B₅PSe₂S₂ in P3m1 by HSE06 => calculated least direct gap 3.23 eV
ScCrN₂ in C2/m by HSE06 => calculated least direct gap 2.22 eV
scheelite-type LiDyF₄ by HSE06 (remark: 4f levels left out) => calculated least direct gap 10.37 eV
thiospinel MnSc₂S₄ by r2SCAN => calculated least direct gap 1.56 eV